Simulation summary

Formula & Symmetry & Theory & Result \\
\hline
C7H5KOS & C2/c & r²SCAN+rVV10 & electron mass (at 4° from a) 1.6 m_e; electron mass (along b) 2.1 m_e; electron mass (at 4° from the normal to the ab plane) 4.6 m_e \\
Sc6InS3 & P2_1/m & r2SCAN & mean Bader basin volume (Sc) 15.1 Å³; mean Bader basin volume (In) 39.2 Å³; mean Bader basin volume (S) 25.6 Å³ \\
MgNbCo2 & P4/mmm & r2SCAN & permittivity at 633 nm (ε1) 9.9; permittivity at 633 nm (ε2) 27 \\
SrMnNpO5 & P-1 & r²SCAN+U & site moments (Mn) 3.92 μB \\